Simulation summary

Task: estimate the r²SCAN result for the Sb_Si defect (site 4 of 4) in Ti₄RuNi₃Si₄ [Pm] (1 in 8).
Answer: substitution energy E_sub 1.17 eV

Task: estimate the LDA result for the (11-20) surface of Cu2Al [P-3m1] (8.2 Å film).
Answer: WF 4.88 eV

Task: estimate the PET-OMat-S+D3(BJ) (machine-learned potential) result for MgCd₄S₅ [I4̄m2].
Answer: elastic constant C44 24.90 GPa, VRH Poisson's ratio 0.369, longitudinal sound velocity v_l (polycrystalline) 4.331 km/s, polycrystalline shear wave velocity 1.973 km/s and Debye temperature (elastic) 227.7 K

Q: What does GGA-PBEsol give for the Pb_Sn defect (next to 8 In and 4 Sn) in In₄Sn₅ [I4/mmm] (1 in 15)?
A: The substitution energy E_sub is 0.04 eV.

Q: What does HSE give for the BaCaZn₂Sn₂(112̄0) surface [P3̄m1] (7.0 Å film) (remark: doubtful)?
A: The CBM depth below vacuum is 3.64 eV.

Task: estimate the r²SCAN result for CaY2O2 [I4/mmm].
Answer: atomic volume 26.3 Å3/atom

Q: What does LAK give for zinc-blende BePo?
A: The orientationally averaged effective hole mass (harmonic average) is 0.184 m_0.

Task: estimate the MACE-MPA-0 (machine-learned potential) result for the Cd_Bi defect in Sc₄GeCBi [P2₁/m] (1 in 4).
Answer: substitution energy E_sub 1.50 eV

Q: What does GGA-PBEsol give for the Rb₂TcBr₂I₄(001) surface [C2/m] (6.3 Å film) (remark: doubtful: a label or description may not fit the structure that was computed)?
A: The WF is 5.09 eV.

Task: estimate the PET-OMat-S (machine-learned potential) result for the ZrGe₃(001) surface [Cmcm] (11.5 Å film).
Answer: surface energy per unit area 0.90 J/m²

Task: estimate the r²SCAN result for the Oᵢ⁰ defect in Mg₄La₂IrCu [Amm2] (24-atom cell).
Answer: maximum host-atom displacement 0.234 Å

Q: What does HISS give for the Ti₅AlSb₂(101) surface [I4/mcm] (11.5 Å film) (remark: doubtful: it includes the strain energy of another functional's geometry)?
A: The surface energy per unit area is 1.73 J/m².